According to RPBE//rev-vdW-DF2, SiH₃ adsorbed on F-precovered Mo(321) with 10.8 F atoms per nm² (in-plane cell area 1.11 nm²) (remark: the same calculation in rev-vdW-DF2 missed its lab check on clean surfaces; the layer rearranges into a higher form than its reference, and a lower one may exist) has an E_f (vs. SiH₄(g), H₂(g)) of 0.04 eV and a shift in adsorption energy vs. the clean surface (positive if weaker) of 1.93 eV. According to rev-vdW-DF2, atomic H adsorbed on Rh(111) precovered with 9.9 H per nm² (1.01 nm² cell) (remark: this method missed its lab check on clean surfaces) has a formation energy referenced to gas-phase H₂ of -0.48 eV and a shift in adsorption energy vs. the clean surface (positive if weaker) of 0.04 eV. At the r²SCAN+rVV10//rev-vdW-DF2 level, cyclo[C(O)CCHCHCHCH] adsorbed on Ir(100) (remark: the same calculation in rev-vdW-DF2 missed its lab check) shows an E_form (ref. H₂O(g), CH₄(g), H₂(g)) of 6.22 eV. At the rev-vdW-DF2 level, CH₃CH₂O on the (0001) face of ruthenium precovered by N,N′-dimethylacetamidinate at 3.1 per nm² (1.59 nm² cell, Me-amd: N,N'-dimethylacetamidinate) (remark: this method missed its lab check on clean surfaces) shows an E_form (ref. CH₄(g), H₂O(g), H₂(g)) of 1.58 eV. According to RPBE//rev-vdW-DF2, SiH₃SiHSiH₃ on CoSi(100) with mixed Co/Si termination and an iPr-dad precoverage of 0.6 per nm² (1.56 nm² cell, iPr-dad: 1,4-diisopropyl-1,4-diazabutadiene) (remark: the same calculation in rev-vdW-DF2 missed its lab check on clean surfaces) has an E_f (vs. SiH₄(g), H₂(g)) of -1.97 eV. According to RPBE//rev-vdW-DF2, CH3CH(CH3)O adsorbed on Si/Ti-terminated Ti5Si3(0001) (remark: the same calculation in rev-vdW-DF2 missed its lab check; the program warned about an electronic state) has an E_form (ref. CH₄(g), H₂O(g), H₂(g)) of 0.94 eV. At the HISS level, carbon interstitial near the heterointerface of an amorphous Al₂O₃ film on amorphous InGaZn₄O₇ (3.5 Å into the amorphous InGaZn4O7 from interface 2, bonded to 3 O at charge +4, bonded to 1 In + 2 O at charge +2, Fermi level at the VBM of amorphous InGaZn4O7, against graphite) (remark: one site in one model; includes a wider rearrangement of the stack; not converged with the cell's size; not checked against measurements) shows an E_f (q = +4) of -8.72 eV. At the rev-vdW-DF2 level, Mo(NH3)I2 adsorbed on Mo/N-terminated β-Mo2N(001) (remark: this method missed its lab check; some starts fell apart, so it may be short-lived) shows a ΔEf [Mo(s), HI(g), NH₃(g), H₂(g) reference] of -4.26 eV. At the r2SCAN meta-GGA level, interstitial oxygen near the interface between HfO₂ and Si(001) (0.5 Å into the amorphous HfO2 from interface 1, the upper (001) face of Si against HfO2, bonded to 1 Hf + 2 Si at charge 0, bonded to 1 Hf + 1 Si at charge -2, Fermi level at the VBM of Si, against O2 molecules) (remark: one site in one model; includes a wider rearrangement of the stack; not converged with the cell's size; not checked against measurements) shows an E_f (q = -2) of -1.82 eV. According to rev-vdW-DF2, Ru(CH3NC(CH3)NCH2)(Me-amd) adsorbed on Al/Ru-terminated RuAl(110) (Me-amd: N,N'-dimethylacetamidinate) (remark: this method missed its lab check) has a ΔEf [Ru(s), CH₄(g), NH₃(g), H₂(g) reference] of 6.76 eV. According to HSE06 (relaxed in HSE06), one N atom replacing one O atom in amorphous Ga-Zn oxide (Ga:Zn atomic ratio 1:1) (in place of an O atom that was bonded to Ga at 1.86 and 1.87 Å and Zn at 1.93 Å, Fermi level at the bottom of the conduction band, with 1/2 N₂ and 1/2 O₂ as references) (remark: a learned potential made the glass; not checked against measurements, and a related check on crystals missed; one site in one model) has an E_f (q = +1) of 6.68 eV, an E_f (q = 0) of 4.59 eV and an E_f (q = -1) of 3.28 eV. At the r2SCAN meta-GGA level, a vacant oxygen site near the boundary between amorphous Al₂O₃ and the (-201) face of β-phase Ga₂O₃ (1.1 Å into the amorphous Al2O3 from interface 1, at a site bonded to 3 Al, Fermi level at the VBM of β-Ga2O3, against O2 molecules) (remark: one site in one model; not converged with the cell's size; a lower structure may be missing; not checked against measurements) shows an E_f (q = +2) of 1.48 eV. According to r2SCAN meta-GGA, V_O near the SiO₂/4H-SiC(1-100) interface (1.3 Å into the amorphous SiO2 from interface 1, at a site bonded to 2 Si, Fermi level at the VBM of 4H-SiC, against O2 molecules) (remark: one site in one model; not converged with the cell's size; not checked against measurements) has an E_f (q = +1) of 6.55 eV. At the HSE06 hybrid DFT level, interstitial oxygen near the interface between SiO₂ and Si(001) (0.4 Å within the Si at interface 1, 2 Si bonding partners in the +2 state and 2 Si in the -2 state, EF = VBM(Si), O₂ molecule as reference) (remark: one site in one model; includes a wider rearrangement of the stack; its rebonding leaves an atom further out short of a bond; not checked against measurements) shows an E_f (q = -1) of -0.41 eV and an E_f (q = -2) of 0.88 eV. According to HISS, an As vacancy near the interface of pseudomorphic In₀.₅Al₀.₅As on In₀.₅Ga₀.₅As(001) (8.1 Å into the In0.5Al0.5As from interface 2, at a site bonded to 2 Al + 2 In, Fermi level at the VBM of In0.5Ga0.5As, against grey As) (remark: one site in one model; includes a wider rearrangement of the stack; not checked against measurements) has an E_f (q = -2) of 6.38 eV. According to optB88-vdW//rev-vdW-DF2, SiHCl₂ adsorbed on the CH₃-precovered Si-terminated TaSi₂(10-12) surface (7.9 CH₃/nm²) (in-plane cell area 1.53 nm²) (remark: the same calculation in rev-vdW-DF2 missed its lab check on clean surfaces; the surface itself rearranges; the layer rearranges into a higher form than its reference, and a lower one may exist; an adsorbed state may be short-lived; the layer has a lower arrangement that the search missed) has an E_form (ref. HCl(g), SiH₄(g), H₂(g)) of -1.66 eV and a shift in adsorption energy vs. the clean surface (positive if weaker) of 0.82 eV. At the r²SCAN+rVV10//rev-vdW-DF2 level, cyclo[C(CH)CHCHCHCH](ads) on HfN(100), Hf/N-terminated (remark: the same calculation in rev-vdW-DF2 missed its lab check) shows an E_f (vs. CH₄(g), H₂(g)) of 6.14 eV. According to rev-vdW-DF2, SiN(CH3)2 adsorbed on Sc/Si-terminated ScSi(010) (axes c < a < b) (remark: this method missed its lab check) has a ΔE_form (ref. CH₄(g), NH₃(g), SiH₄(g), H₂(g)) of 0.53 eV. According to r²SCAN+rVV10//rev-vdW-DF2, Ni(CH2CHCH2)Cp adsorbed on Ni-terminated δ-Ni2Si(100) (axes b < a < c) precovered with 7.6 H per nm² (in-plane cell area 1.05 nm²) (remark: the same calculation in rev-vdW-DF2 missed its lab check on clean surfaces) has a formation energy with respect to gas-phase allyl(cyclopentadienyl)nickel of -2.26 eV. At the HISS level, interstitial O in amorphous In-Ga-Zn oxide (In:Ga:Zn = 4:1:1) (at a site where it rests at charge 0 as a peroxide ion, with O bonded to Zn at 2.01 Å, In at 2.21 Å, In at 2.65 Å, and O bonded to In at 2.20 Å, In at 2.26 Å, Fermi level at the conduction band minimum, against ½O2) (remark: a learned potential made the glass; not checked against measurements, and a related check on crystals missed; a single hole may be bound too weakly; one site in one model; includes a lasting rearrangement of the glass) shows an E_f (q = -1) of -0.31 eV. At the r2SCAN meta-GGA level, oxygen interstitial near the heterointerface of an amorphous HfO₂ film on amorphous In₃GaZn₂O₈ (depth 5.9 Å in amorphous HfO₂ measured from interface 1, bonds to 2 Hf and 1 O in the +2 charge state and to 3 Hf in the -2 state, Fermi energy at the VBM of a-In₃GaZn₂O₈, referenced to molecular O₂) (remark: one site in one model; includes a wider rearrangement of the stack; the defect moves or rebonds away from this site; not converged with the cell's size; its depth differs with its charge; not checked against measurements) shows an E_f (q = -2) of 1.46 eV. According to RPBE//rev-vdW-DF2, Cu(CH3N(CH3)CH2C(CH3)O)(dmap) adsorbed on Al/Cu-terminated θ-CuAl2(101) (dmap: 1-dimethylamino-2-propoxide) (remark: the same calculation in rev-vdW-DF2 missed its lab check; a bond is so stretched that an adsorbate may be little more than its pieces) has a formation energy with Cu(s), CH₄(g), H₂O(g), NH₃(g) and H₂(g) as reference species of 12.11 eV. At the HSE06 hybrid DFT level, oxygen interstitial near the heterointerface of an amorphous Al₂O₃ film on amorphous SiO₂ (site 4.7 Å deep on the a-Al₂O₃ side of interface 1, coordination 2 Al + 1 O for q = +1, 3 Al for q = -2, EF at the a-Al₂O₃ VBM, chemical potential from molecular O₂) (remark: one site in one model; includes a wider rearrangement of the stack; not checked against measurements) shows an E_f (q = 0) of 0.51 eV. At the r2SCAN meta-GGA level, the O interstitial near the amorphous Al₂O₃/bixbyite In₂O₃(001) interface (0.0 Å into the amorphous Al2O3 from interface 2, bonded to 2 Al + 1 O at charge +2, bonded to 4 In at charge -2, Fermi level at the VBM of bixbyite In2O3, against O2 molecules) (remark: one site in one model; not checked against measurements) shows an E_f (q = +1) of 0.69 eV and an E_f (q = 0) of 1.21 eV. According to HISS, a silicon vacancy (V_Si) near the interface of SiO₂ with (110)-oriented Si₀.₇₅Ge₀.₂₅ coherently strained to silicon (8.7 Å into the Si0.75Ge0.25 from interface 1, at a site bonded to 4 Si, Fermi level at the VBM of Si0.75Ge0.25, against Si) (remark: one site in one model; a nearby site is lower; a lower state of another sort isn't counted; not checked against measurements) has an E_f (q = +2) of 4.75 eV, an E_f (q = 0) of 4.55 eV, an E_f (q = -1) of 5.26 eV and an E_f (q = -2) of 6.17 eV. According to optB88-vdW//rev-vdW-DF2, Ni(CH2CHCH2)Cp adsorbed on Al-terminated NiAl(100) (remark: the same calculation in rev-vdW-DF2 missed its lab check) has a formation energy with respect to gas-phase allyl(cyclopentadienyl)nickel of -3.78 eV and a formation energy E_f with respect to solid nickel and gaseous CH₄ and H₂ of 6.02 eV. At the HISS level, V_O near the interface of amorphous SiO₂ deposited on monolayer MoS₂ (SiO₂ (amorphous), 3.2 Å in from interface 2, site with silicon coordination 2, μe at the valence band top of MoS₂ (monolayer), energy referred to O₂ molecules) (remark: one site in one model; not checked against measurements) shows an E_f (q = +1) of 7.00 eV and an E_f (q = 0) of 6.04 eV. At the rev-vdW-DF2 level, CCHNH₂/CoSi₂(110) with mixed Co/Si termination (remark: this method missed its lab check) shows an E_form (ref. CH₄(g), NH₃(g), H₂(g)) of 2.47 eV. At the r²SCAN+rVV10//rev-vdW-DF2 level, atomic H adsorbed on Si-terminated MnP-type RhSi(011) (axes b < a < c) precovered with 20.2 Rh per nm² (1.58 nm² cell) (remark: the same calculation in rev-vdW-DF2 missed its lab check on clean surfaces) shows a formation energy referenced to gas-phase H₂ of -0.67 eV and a shift in adsorption energy vs. the clean surface (positive if weaker) of -0.29 eV. At the r²SCAN+rVV10//rev-vdW-DF2 level, CH₃CH(CH₃)NH adsorbate on Ni₂Al₃(10-11), Al-terminated (remark: the same calculation in rev-vdW-DF2 missed its lab check) shows an E_form (ref. CH₄(g), NH₃(g), H₂(g)) of 0.41 eV. According to optB88-vdW//rev-vdW-DF2, atomic H adsorbed on Ru/Si-terminated CsCl-type RuSi(110) precovered with 6.2 CO per nm² (in-plane cell area 0.97 nm²) (remark: the same calculation in rev-vdW-DF2 missed its lab check on clean surfaces) has a formation energy referenced to gas-phase H₂ of -0.15 eV and a shift in adsorption energy vs. the clean surface (positive if weaker) of 0.04 eV. At the RPBE//rev-vdW-DF2 level, SiHCl2 adsorbed on Ni/Si-terminated NiSi(111) precovered with 6.9 Cl per nm² (1.16 nm² cell) (remark: the same calculation in rev-vdW-DF2 missed its lab check on clean surfaces) shows an E_form (ref. HCl(g), SiH₄(g), H₂(g)) of -0.39 eV and a shift in adsorption energy vs. the clean surface (positive if weaker) of 1.51 eV.